First-principles data

SnPbSSe, sheet, +2.25% biaxial strain in its plane by LDA -> hole mass (harmonic mean over directions) 0.198 m_e, energy relative to the unstrained cell 10.82 meV/atom, mean in-plane stress, positive in tension 1.788 N/m
monoclinic CuInBr$_4$ (space group C2/m) by LDA -> volume 25.2 Å³ per atom
CdSnPBi (space group R3m) by PET-OMAD-S (machine-learned potential) -> shear modulus (Hill average) 12.34 GPa, Young's modulus (Hill average) 33.55 GPa, elastic constant C11 77.29 GPa, elastic constant C12 37.16 GPa, elastic constant C13 19.18 GPa, elastic constant C33 59.78 GPa
ZrTiWN3 (space group P3m1) by GGA-PBEsol -> density 9.823 g/cm³, mean distance to the nearest neighbour 2.149 Å, lattice constant a 3.057 Å, lattice constant c 7.623 Å, mean distance from the W site to its 6 nearest neighbours 2.156 Å
monoclinic WS$_3$ (space group P2$_1$/c) by r²SCAN0 -> theoretical band gap 2.35 eV
tetragonal HfTiNb$_2$O$_8$ (space group I$\bar{4}$2m) by MACE-MPA-0 (machine-learned potential) -> lowest optical phonon at the zone centre (negative if imaginary) 43.84 cm⁻¹
orthorhombic HfPtSi (space group Pnma), -3% uniaxial strain along [001] by PET-OMat-S+D3(BJ) (machine-learned potential) -> energy relative to the unstrained cell 14.35 meV/atom, uniaxial stress, positive in tension -9.852 GPa
α-quartz GeO2 (space group P3221) by GGA-PBEsol -> lattice constant a 4.987 Å, lattice constant c 5.691 Å, density 4.253 g/cm³, mean distance to the nearest neighbour 1.752 Å [experiment: a = 4.982, c = 5.659 Å (hexagonal), density 4.25 g/cm³ (hexagonal, 298 K)]
trigonal BaLi$_2$S$_2$ (space group P$\bar{3}$m1) by PBE+D3(BJ) (remark: doubtful) -> mean electron mass 0.69 electron masses
hexagonal Y$_3$CF$_5$ (space group P$\bar{6}$2m) by AM05 -> volume 14.3 Å³ per atom
tetragonal Sr$_2$PtTeO$_6$ (space group I4/m), at 6 GPa by TPSS (remark: doubtful: the gap is so narrow that the bands may be crossed or inverted) -> theoretical band gap 0.06 eV
tetragonal BaSnO$_2$S (space group P4mm) by GGA-PBE -> energy of formation -1.74 eV per atom